1. appearance of H⁺ from gaseous AlH(AsH₃) under electron impact (co-products: Al(AsH₃) + 2 e⁻): B2GP-PLYP-D3(BJ)//ωB97X-D3(BJ) (remark: not checked against measurements; the neutral has a lower form) thermochemical threshold energy at 0 K 16.49 eV